crystal, space group, case, functional, quadrupole coupling eQVzz/h of ⁶⁹Ga [MHz], net spin on the atom (in its Voronoi cell) [electrons]
wurtzite GaN, P63mc, "Mn_Ga–Be_i complex, charge +2, spin 2, about Cs symmetry, nucleus: Ga with 4 N at 1.93 to 1.97 Å, 3.2 Å from the atom with the most spin, mean of 2 alike", r2SCAN on HSE06 geometries, 8.20, 0.011